- pristine β-Si3N4(10-10), Hf atom (bonded to 4 Cl, and to 2 N of the surface) of intact adsorbed HfCl4, 0.76 nm⁻² coverage: PBEsol ΔSCF on r²SCAN+rVV10 geometries (remark: its lab check passed, but had no case like this; partly dissociated, with a bond stretched by over 18%; its calibration, in a metal, may not carry over; at best metastable, as a reacted form is lower; less sure, as electrons probably drifted into a level that the hole pulls down; less sure for a transition metal in a compound) Hf 4f7/2 binding energy (referenced to the vacuum level of the adsorbate-free surface, calibrated to one measured line) 23.63 eV
- surface-fluorinated monoclinic HfO2(001) bearing 7.6 bridging fluorine atoms per square nanometer, surface Hf atom (bonded to 4 O and 2 F, and to F of the adsorbate; 0.8 Å below the adsorbate-free surface's top heavy atom) beside reacted NF3 (split into NO (with O from the slab, with no bond to the surface) and 3 × F (on Hf)), 0.95 nm⁻² coverage: r²SCAN ΔSCF on r²SCAN+rVV10 geometries (remark: its lab check passed, but had no case like this; one of several forms of this termination; the surface is metastable, as it has a lower form; its calibration, in a metal, may not carry over; other products may be lower; less sure for a transition metal in a compound) Hf 4f7/2 binding energy (referenced to the vacuum level of the adsorbate-free surface, calibrated to one measured line) 22.60 eV
- bare (111)-oriented rhodium surface, Hf atom (bonded to 3 N, H and C, and to 3 Rh of the surface) of intact adsorbed HfCp(NMe2)3, 1.01 nm⁻² coverage: RPBE ΔSCF on r²SCAN+rVV10 geometries (remark: its lab check passed, but had no case like this; partly dissociated, with a bond stretched by over 18%; its calibration, in a metal, may not carry over; less sure for a transition metal in a compound) binding energy of the Hf 4f7/2 photoemission line (zero at the Fermi level, calibrated using one measured line) 15.21 eV